Simulation summary

monoclinic Zr8Ir5RhCo2 (space group Cm) was studied in SevenNet-l3i5 (machine-learned potential), where its shear sound speed (polycrystalline) equals 1.542 km s⁻¹ and its Debye temperature from elastic wave velocities equals 198.4 K.
Within r²SCAN, monoclinic CaCu3Si2Ge2O12 (space group C2/m) is found to have a shear sound speed (polycrystalline) of 5.238 km s⁻¹ and a Debye temperature from elastic wave velocities of 835.4 K.
triclinic La4InGa3O12 (space group P-1) was studied in SevenNet-l3i5 (machine-learned potential), where its shear sound speed (polycrystalline) equals 3.078 km s⁻¹ and its Debye temperature from elastic wave velocities equals 437.6 K.
Within PET-OMat-S (machine-learned potential), Ca4CdAg3 (space group Im-3m) is found to have a shear sound speed (polycrystalline) of 1.815 km s⁻¹ and a Debye temperature from elastic wave velocities of 202.2 K.
cubic HfZr3Mn4Rh4Ge4 (space group P-43m) was studied in PBEsol, where its shear sound speed (polycrystalline) equals 2.886 km s⁻¹ and its Debye temperature from elastic wave velocities equals 396.5 K.
monoclinic ordered Al0.5Ga1.5S3 (space group Cm) was studied in SevenNet-0 (machine-learned potential), where its shear sound speed (polycrystalline) equals 2.285 km s⁻¹ and its Debye temperature from elastic wave velocities equals 257.5 K.
Cs2CaZn2SeS3 (space group Cm) was studied in PET-OMAD-S+D3(BJ) (machine-learned potential), where its shear sound speed (polycrystalline) equals 2.204 km s⁻¹ and its Debye temperature from elastic wave velocities equals 249.1 K.
Within PET-OMat-S (machine-learned potential), triclinic Sc10FeRu (space group P-1) is found to have a shear sound speed (polycrystalline) of 2.756 km s⁻¹ and a Debye temperature from elastic wave velocities of 327.1 K.
monoclinic Cu4SiGeTe6 (space group Cm) was studied in r²SCAN, where its shear sound speed (polycrystalline) equals 2.102 km s⁻¹ and its Debye temperature from elastic wave velocities equals 234.7 K.
Within PET-OMAD-S (machine-learned potential), monoclinic CsIBr (space group Cm) is found to have a shear sound speed (polycrystalline) of 0.897 km s⁻¹ and a Debye temperature from elastic wave velocities of 81.76 K.
monoclinic La2Ni4Sb2CN (space group C2/m) was studied in MACE-MPA-0 (machine-learned potential), where its shear sound speed (polycrystalline) equals 2.260 km s⁻¹ and its Debye temperature from elastic wave velocities equals 294.7 K.
Within PET-OMat-S (machine-learned potential), Mg2HgZnSe4 (space group I-4) is found to have a shear sound speed (polycrystalline) of 1.929 km s⁻¹ and a Debye temperature from elastic wave velocities of 214.7 K.